## intermetallic Nb4Pt [Fmmm, No. 69], neutral Pt-on-Nb antisite (Pt(Nb)) (next to 10 Nb and 4 Pt), simulation box of 35 atoms
rev-vdW-DF2 results
near-Fermi-level density of states (DOS, window half-width ≈ 0.4 eV): 0.946 states/eV per atom

## Fr3As (francium arsenide) [P63/mmc, No. 194]
DFT-PBEsol results
remark: doubtful: the average over energy may be far from the value at the Fermi level itself, and can even change the other way
near-Fermi-level density of states (DOS, window half-width ≈ 0.4 eV): 0.675 states/eV per atom